Simulation summary

Task: estimate the r2SCAN result for RuNi3Si2 in P-6m2.
Answer: N(E) within ~0.2 eV of EF 0.573 states/eV per atom

Task: estimate the rev-vdW-DF2 result for 1T-zirconium ditelluride in No. 164 (+3.6% shear strain between [11-20] and [1-100]).
Answer: calculated VBM–CBM gap 0.00 eV

Q: What does r2SCAN give for orthorhombic MgCuO2 in No. 67?
A: The length of lattice vector a is 6.006 Å, the lattice parameter b is 8.242 Å, the c is 3.012 Å, the density is 5.339 g/cc and the avg. NN distance rNN is 2.014 Å.

Task: estimate the WC result for tetragonal HfZrPt2Pd4 in No. 123.
Answer: reflectance at 589 nm 62.88 %, real part of the complex refractive index at 589 nm 5.866, imaginary part of the refractive index at 589 nm 4.008, real part of the complex refractive index at 193 nm 1.175 and imaginary part of the refractive index at 193 nm 2.159

Q: What does HSE06 give for tetragonal Ca4Zr3O10 in No. 139?
A: The strong-absorption onset (α = 10 μm⁻¹) is 5.870 eV, the reflectance at 589 nm is 10.54 %, the real part of the complex refractive index at 589 nm is 1.961, the imaginary part of the refractive index at 589 nm is 0.000, the real part of the complex refractive index at 193 nm is 2.722 and the imaginary part of the refractive index at 193 nm is 0.446.

Q: What does PBEsol give for orthorhombic Li3PO4 (trilithium phosphate) in No. 62 (+3% biaxial strain in the (010) plane)?
A: The lowest q = 0 optical phonon frequency ν_opt (minus sign if imaginary) is 83.79 cm⁻¹.

Task: estimate the TM result for orthorhombic LaCoAlGa in No. 36 (remark: doubtful: it includes the strain energy of another functional's geometry).
Answer: ΔEf -0.48 eV per atom

Task: estimate the WC result for rhombohedral LaClAt2 in No. 160 (+3% biaxial strain in the (0001) plane).
Answer: hole effective mass mh* harmonically averaged over directions 0.526 m_0

Task: estimate the LDA result for C4H5N2O3P in P21/c (remark: doubtful).
Answer: hole effective mass mh* harmonically averaged over directions 2.918 m_0

Task: estimate the OFR2 result for Co3NiCu2 in Amm2 (remark: doubtful: it includes the strain energy of another functional's geometry).
Answer: ΔEf 0.11 eV per atom

As measured, GaP0.5As0.5 (alloy, F-43m) has a smallest direct gap of 2.04 eV (polycrystal, 1e+17 carriers per cm³, 300 K, electroreflectance).
Task: estimate the GW (G₀W₀@PBE) result for CuAu-ordered Ga2PAs (+2% biaxial strain in the (001) plane, other dimensions held).
Answer: calculated minimum vertical band gap 1.256 eV

When unstrained ZnSe (zincblende, F-43m) is measured, the electron mass is 0.14 m_e (300 K).
Task: estimate the optB88-vdW result for 2H-zinc(II) selenide (-2.25% uniaxial strain along [1-100], other dimensions held).
Answer: CBM effective mass 0.09 m_0